Calculated properties

V₄AuAlC₂ (space group P6̄m2) was studied in HSE06 (remark: doubtful: it includes the strain energy of another functional's geometry), where its heat of formation equals -0.55 eV per atom.